First-principles data

Crystal  Symmetry  System  Functional  Remark  Result
Ge dangling bond back-bonded to three Ge atoms near the GeO₂/Ge(001) interface  -  0.9 Å into the Ge from interface 1, total charge 0, reaction: Ge-Cl + H2O → Ge-OH + HCl  r²SCAN  one path at one site in one model; the products have a lower arrangement; only H's modes are counted, with one too many at the saddle; not checked against measurements  ZPE(TS) − ZPE(initial state), H isotope -0.123 eV; ZPE correction to Ea,fwd with D in place of H -0.087 eV; ZPE(transition state) − ZPE(final state) for hydrogen -0.027 eV; ΔZPE of the reverse barrier with deuterium -0.019 eV; ZPE(final state) − ZPE(initial state), H isotope -0.097 eV; zero-point vibrational energy (ZPVE) correction to the energy of reaction, deuterium case -0.068 eV
rhombohedral barium titanate  -  point defect Agᵢ  DD-RSH-CAM  a lower state may be missing; this method missed its lab check on levels  ZPL (e⁻ capture at q = +2) 2.76 eV; Franck–Condon shift for electron capture at charge +2 1.29 eV; ⟨ħω⟩ (e⁻ capture, initial q = +2) 69 meV; lower limit on the Huang–Rhys factor for electron capture by a center of charge +2 18.7; classical ΔEb for nonradiative electron capture at charge +2 0.42 eV; luminescence band maximum for radiative capture of an electron by the defect with charge +2 1.47 eV
AlH(CH₃) surface species on a NiAl(100) slab with aluminum termination  -  -  rev-vdW-DF2  -  nearest-neighbour distance from adsorbate Al to surface Al 2.71 angstrom; shortest H–Al bond length between adsorbate and surface 1.69 angstrom; Al-C bond length of the adsorbed species 1.97 angstrom; C-H bond length of the adsorbed species 1.10 angstrom; Al-H bond length of the adsorbed species 1.80 angstrom
amorphous InGaZnO_x (In/Ga/Zn molar ratio 5/1/3)  -  O atom (of a hydroxyl; neighbours Zn at 2.02 Å (which has 4 O), Zn at 2.03 Å (4 O), Zn at 2.08 Å (4 O); H at 0.997 Å; 1.0 Å from the defect) at interstitial H (charge +1; as a hydroxyl; nearest metals Zn at 2.3 Å, Zn at 2.4 Å, Zn at 2.6 Å, In at 2.8 Å and Zn at 3.0 Å), 1 eV broadening, energy scale calibrated to ZnO's measured peak  r2SCAN with a full core hole  such values missed their lab check; a learned potential made the glass  oxygen K-edge photoabsorption onset (defined by σ reaching 0.25 Mb) 533.97 eV; centre of gravity of the oxygen K-edge X-ray absorption spectrum over 528–548 eV 539.47 eV; O K-edge NEXAFS peak position (1st of 2) 535.7 eV; hν at the 2nd of 2 O K-edge absorption maxima 538.3 eV
monoclinic zirconia  -  point defect Au_Zr, net spin 1 μB at charge -2 and 0 μB at charge -3, in a metastable form at charge -2  DD-r2SCAN  it has rearranged away from the named sites; one vibration describes it poorly; the host also self-traps holes; such barriers missed their lab check, and real ones can be far lower  classical hole capture barrier at charge -3 from the configuration coordinate diagram 1.73 eV; Marcus barrier for hole capture in charge state -3 0.39 eV
IGZO  P2/m, monoclinic  (Li_Zn + Mg_Zn) complex, Ga and Zn ordered in rows, charge +1, spin 1, about Cs symmetry, nucleus: Zn with 4 O at 1.96 to 2.04 Å, 2.04 Å from the atom with the most spin, mean of 2 alike  HSE06  the isotropic part lacks core polarization  ⁶⁷Zn A-tensor principal value closest to zero -6.20 MHz; intermediate-magnitude principal value of the ⁶⁷Zn hyperfine tensor -6.36 MHz; ⁶⁷Zn principal hyperfine coupling constant (largest in magnitude) -7.33 MHz
regular Si-N bond near the nitridated SiO₂/4H-SiC interface on either polar face of 4H-SiC  -  1.6 Å into the amorphous SiO2 from interface 1, the Si face, (0001), of 4H-SiC against nitrided SiO2, total charge 0, reaction: Si-N + H2O → Si-OH + H-N  r2SCAN+rVV10 + transition-state theory with a kT/h prefactor  one path at one site in one model; may include a change elsewhere in the stack; not checked against measurements  log10(kf/s⁻¹) with zero-point energy correction at 125 °C -2.2; log10(kf/s⁻¹) with zero-point energy correction at 400 °C 4.2; log10 kr (s⁻¹, ZPE-corrected, T = 125 °C) 2.5; log10 kr (s⁻¹, ZPE-corrected, T = 400 °C) 7.0
Mg-substituted AlAs (F-43m, Al-site dopant fraction 6.25%, dopant concentration 1.4×10²¹ cm⁻³)  -  periodic array of neutral dopants, at the undoped r2SCAN lattice, no spin-orbit coupling  LAK on r2SCAN geometries  not checked against measurements  calculated intrinsic band gap of the host material 2.167 eV
β-Si₃N₄(0001) with surface group densities of 6.0 nm⁻² for NH₂ and 6.0 nm⁻² for NH  -  etch step (*N)2(*NH)SiH + HCl(g) → (*N)2(*NH)SiCl + H2(g) (HCl replacing H), 1.50 nm² cell  rev-vdW-DF2//r2SCAN+rVV10  r2SCAN+rVV10 missed its lab check on barriers; a higher saddle may lie on the way  TS energy relative to isolated reactants 0.80 eV; backward barrier from the surface-bound products 1.86 eV
CoCp(CO)2 adsorbed on aminated monoclinic HfO2(001), with 3.8 bridging NH2 and 3.8 bridging OH per nm²  -  coverage 0.95 per nm², reacted: CoC7H7NO2 (with NH2 from the surface, on Hf)  RPBE-D3//r2SCAN+rVV10  not checked against measurements; the surface is metastable, as it has a lower form; other products may be lower  reactive adsorption energy from the gas (negative if exothermic) -0.22 eV
Zr-site co-substituted SrZrO₃ perovskite (1 Y + 1 Ta, 8-f.u. cell)  -  lowest arrangement found, stress-free, space group P-1  r2SCAN+rVV10  not checked against measurements  mean Sr–X distance (X = bonded atom) 2.663 angstrom; d_min of Sr bonds 2.442 angstrom; ECoN(Sr) 7.6; largest strontium shift from the ideal position 0.22 angstrom; mean Zr–X distance (X = bonded atom) 2.098 angstrom; d_min of Zr bonds 2.046 angstrom
the reaction Pt(CH3)2(cod)* → Pt(CH2)(CH3)(cod)* + H* on Pt(111)  -  cod: 1,5-cyclooctadiene  r2SCAN+rVV10//rev-vdW-DF2  this method puts whole depositions too far uphill; an adsorbate's ring lies on the surface, and has nearly left its metal  ΔrE for separately adsorbed species -0.36 eV
reaction Ru(dmbd)(CO)3* + O* → Ru(CH3C(CH)C(CH2)CH3)(CO)3* + OH* on Ru(10-15) precovered with 5.9 O per nm²  -  1.69 nm² cell, dmbd: 2,3-dimethylbutadiene  harmonic transition-state theory on RPBE//rev-vdW-DF2  the layer rearranges into a higher form than its reference, and a lower one may exist; the search may have missed a lower arrangement of the layer; only an estimate, as no saddle converged; may be too fast, as any rise to the separated fragments isn't counted  log10 of the site-normalized forward rate constant in s⁻¹ at unit coverages, 200 °C -8.2; log10 of the site-normalized forward rate constant in s⁻¹ at unit coverages, 300 °C -4.4; log10 of the site-normalized forward rate constant in s⁻¹ at unit coverages, 400 °C -1.7
diffusion of the pair of substitutional Ni and a vacancy on Si sites along the (114)[1-10] symmetric tilt grain boundary in C11b MoSi2  -  -  PBEsol  not checked against measurements  activation energy for migration along [1-10] 1.74 eV; activation energy for migration along [22-1] 4.48 eV; lowest-direction migration energy relative to bulk 1.30 eV
amorphous InGaZnO_x (In/Ga/Zn molar ratio 2/3/1)  -  In atom (neighbours O at 2.08, 2.11, 2.16, 2.40 and 2.60 Å; H at 1.80 Å; nearest metal Zn at 3.05 Å; 1.8 Å from the defect) at interstitial H (charge -1; as H on metal; nearest metals In at 1.8 Å, Zn at 1.9 Å, Ga at 2.3 Å, In at 2.6 Å and In at 3.5 Å)  LAK on r2SCAN geometries  such values missed their lab check, which had only other elements; a learned potential made the glass; usually not the lowest form at this charge; includes a lasting rearrangement of the glass  ¹¹⁵In quadrupolar coupling constant C_Q -303 MHz; EFG asymmetry parameter η 0.75
non-crystalline In-Zn oxide of metal composition In:Zn = 1:2  -  O atom (bonded to 2 In and 2 Zn; 3.83 Å from the defect) at an O vacancy with one H 2.4 Å away (charge -1; as H on metal; the missing O was bonded to 2 In and 2 Zn; the metals nearest to the vacant site are In at 1.8 Å, Zn at 2.2 Å, In at 2.4 Å, Zn at 2.4 Å and Zn at 3.5 Å)  LAK on r2SCAN geometries  such values missed their lab check; a learned potential made the glass; it may ionize in a larger cell; metals trap two of the electrons, and in HSE06 such forms are almost never as stable as charge +1  ¹⁷O quadrupole coupling constant (C_Q) 1.43 MHz
cobalt  P6₃/mmc, hexagonal  cleavage along a (0001) plane decorated with B interstitials, 4.78 B per nm² or 1 per 4 primitive cells of the plane, neutral cell, cut between atomic planes 1.98 Å apart  PBEsol  -  traction at a rigid opening displacement of 2.2 Å 5.99 GPa
Mo  Im-3m  cleavage through a sheet of Be on Mo sites in the (100) plane, 2.52 Be per nm² or 1 per 4 primitive cells of the plane, neutral cell, cut between atomic planes 1.58 Å apart  RPBE on rescaled r2SCAN geometries  the same calculation in r2SCAN missed its lab check; may be of another magnetic state  change in relaxed cleavage energy per beryllium atom (energy of segregation from the crystal to the cleaved surface, negative means embrittlement) -1.35 eV; relaxed (W_sep − W_sep,pure)/W_sep,pure -9.0 %
second intermediate in the aqueous cleavage of the Si-N bond of Si(NH2)2(OH)-NH2 (a cluster model of silicon nitride) by HF with HCl  -  3 further explicit waters, etchant at 1 mol/L, its parts already together, associative path; at this point: adduct  B3LYP-D4/C-PCM  -  Si(central)–N(leaving) bond length 1.956 angstrom
a Ge dangling bond (backed by two Ge and one Si) with added OH near the interface of SiO2 on relaxed Si0.25Ge0.75(001)  -  0.5 Å into the Si0.25Ge0.75 from interface 2  r²SCAN  one site in one model; the site was built around H, so may be tight; a lower structure may be missing; not checked against measurements  energy released on binding a free OH radical (positive if bound), charge 0 throughout 3.85 eV; binding energy of OH (positive for bound) referenced to the free OH radical, EF at the valence-band maximum of Si₀.₂₅Ge₀.₇₅ 3.65 eV; OH binding energy vs. the free radical, positive when bound, EF at Si₀.₂₅Ge₀.₇₅ mid-gap 3.41 eV; binding energy of OH (positive for bound) referenced to the free OH radical, EF at the conduction-band minimum of Si₀.₂₅Ge₀.₇₅ 3.17 eV
reaction NiCp(NO)* → Ni(cyclo[CCHCHCHCH])(NO)* + H* on Si-terminated NiSi2(111) precovered with 7.8 H per nm²  -  1.15 nm² cell  optB88-vdW//rev-vdW-DF2  the same calculation in rev-vdW-DF2 missed its lab check on clean surfaces' barriers; the surface itself rearranges; the layer rearranges into a higher form than its reference, and a lower one may exist  saddle-point energy with respect to the gaseous reactant 0.97 eV
adsorbate-free Ir(111)  -  surface Ir atom (bonded to 9 Ir, and to Br and Ti of the adsorbate; 0.1 Å above the adsorbate-free surface's top heavy atom; one of 3 alike) beside intact adsorbed TiBr4, coverage 0.98 per nm²  PBEsol ΔSCF on r2SCAN+rVV10 geometries  its lab check passed, but had no case like this  Ir 4f7/2 binding energy (referenced to the Fermi level, calibrated to one measured line) 60.57 eV; Ir 4f7/2 BE shift from the substrate signal -0.24 eV
TiN(100) surface without adsorbates  -  reaction SiH2I2 → SiH2I* + I* (dissociative adsorption), 1.16 nm² cell  r2SCAN+rVV10  this method missed its lab check on barriers; a barrierless path may exist; its electronic state is in doubt  activation energy with respect to the adsorbed reactant 0.10 eV; ETS relative to separated reactants -2.47 eV; barrier for the reverse reaction 0.07 eV
gas-phase dissociative ionization e⁻ + BMe2(acac) → BMe(acac)⁺ + CH3 + 2 e⁻  -  acac: acetylacetonato  CCSD(T)//ωB97X-D3(BJ)  not checked against measurements  thermochemical reaction threshold ΔE(0 K) 8.15 eV